compound  symmetry  functional  remark  result
film of LuRh2(111) on La2SiO5(010)  -  r2SCAN+rVV10  this method failed a lab check: work of separation  work of separation 1.96 J/m²
As1 Mo2 P3  No. 8  r²SCAN  -  shear modulus 127 GPa; Young's modulus 306 GPa